{"formula": "rock-salt LuN", "lab value": "density = 11.6 g/cm³", "xc": "r2SCAN meta-GGA", "shear modulus [GPa]": 155, "Young's modulus [GPa]": 364, "Poisson ratio": 0.17, "density [g/cm³]": 11.8, "hydrostatic bulk modulus [GPa]": 186, "universal anisotropy index": 0.00}
{"formula": "Co5ZrP2", "sg": "No. 71", "xc": "r2SCAN meta-GGA", "shear modulus [GPa]": 122, "Young's modulus [GPa]": 309, "Poisson ratio": 0.26, "density [g/cm³]": 7.92, "hydrostatic bulk modulus [GPa]": 217, "universal anisotropy index": 0.53}